tetragonal Au8Zr (space group I4/mmm) by r2SCAN meta-GGA => optical dielectric constant (real part, 633 nm) -7.2, dielectric loss factor ε″ at 633 nm wavelength 11
monoclinic Au11PdSr (space group C2/m) by r2SCAN meta-GGA => optical dielectric constant (real part, 633 nm) -7.9, dielectric loss factor ε″ at 633 nm wavelength 13